Formula & Case & Method & Remark & Result \\
\hline
single gas-phase pair of neutral V and Hf atoms & lowest electronic state found, relative to the separate atoms & scalar-relativistic MP2 & not checked against measurements; lacks spin-orbit coupling, which matters here; far from CCSD(T), as second order isn't enough & interaction energy at a separation of 1.2 Å 39.34 eV; interaction energy at a separation of 1.3 Å 20.73 eV; interaction energy at a separation of 1.4 Å 9.394 eV \\
HfCp(NMe2)3 adsorbed on hydroxylated wurtzite ZnO(10-10), with 3.0 terminal OH, 3.0 bridging OH and 3.0 H2O per nm² & coverage 0.75 per nm², reacted: HfC11H24N3 (with H from the surface, on O) & ωB97M-V//r²SCAN+rVV10 & not checked against measurements; other products may be lower & ΔE_ads, reactive, from the gas phase (exothermic < 0) -1.57 eV \\